Simulation summary

Formula	Space group	Method	Result
Cs2Be2S3	C2/c	r2SCAN+rVV10	electron mass (at 16° from the normal to the bc plane) 1.0 m_e; electron mass (along b) 1.2 m_e; electron mass (at 16° from c) 1.4 m_e
BiVO₃	P2₁/c, #14	r2SCAN+U	electrons per atom (filled shells, Bi 6s) 1.8; band centre from the valence band top (filled shells, Bi 6s) -9.80 eV; electrons per atom (filled shells, Bi 6p) 1.3; band centre from the valence band top (filled shells, Bi 6p) -5.54 eV; electrons per atom (filled shells, V 3d) 3.1; band centre from the valence band top (filled shells, V 3d) -2.56 eV
Cs2Li2CeS4	C2/m	hybrid DFT (HSE06)	calculated least direct gap 2.34 eV; calculated band gap with spin-orbit coupling 1.97 eV; calculated least direct gap with spin-orbit coupling 2.20 eV
LiGaP2Se6	P-31c	r2SCAN+rVV10	field gradient Vzz (Li) -0.023 ×10²¹ V/m²; field gradient's asymmetry (Li) 0.00; quadrupole coupling size (Li) 0.022 MHz; highest NQR line (Li) 0.011 MHz; field gradient Vzz (Ga) -0.91 ×10²¹ V/m²; field gradient's asymmetry (Ga) 0.00